First-principles data

## Ba2Fe6O11 (space group R3, No. 146)
r2SCAN+U results
theoretical density: 4.68 g/cm^3
signed distance to the hull of all other phases (positive above): 66 meV atom⁻¹

## Cs2HgTe2 (space group I4/mmm, No. 139), no spin
DFT-PBE results
theoretical density: 4.05 g/cm^3
cohesion energy: 2.09 eV per atom

## SmPtP (space group P-6m2, No. 187)
DFT-r2SCAN results
theoretical density: 10.52 g/cm^3
signed distance to the hull of all other phases (positive above): -91 meV atom⁻¹
DOS(EF): 0.44 per eV per atom

## Tl2HgGeS4 (space group Pmn2_1, No. 31)
DFT-r2SCAN results
theoretical density: 5.77 g/cm^3
signed distance to the hull of all other phases (positive above): 48 meV atom⁻¹
cohesion energy: 2.93 eV per atom

## Cs2CuInCl6 (space group Imm2, No. 44)
r2SCAN+rVV10 results
theoretical density: 4.02 g/cm^3
signed distance to the hull of all other phases (positive above): 15 meV atom⁻¹
cohesion energy: 3.34 eV per atom

## VBr2 (space group Fd-3m)
r2SCAN+U results
theoretical density: 4.40 g/cm^3
signed distance to the hull of all other phases (positive above): -218 meV atom⁻¹
experiment: VBr2 (hexagonal, P-3m1): density = 4.58 g/cm³

## BaLaCo2O6 (space group P4_2/mmc, No. 131)
DFT-r2SCAN results
theoretical density: 6.99 g/cm^3
signed distance to the hull of all other phases (positive above): 61 meV atom⁻¹
cohesion energy: 5.48 eV per atom

## NeFe2F6 (space group Fm-3m, No. 225)
r2SCAN+U results
theoretical density: 3.53 g/cm^3
signed distance to the hull of all other phases (positive above): 17 meV atom⁻¹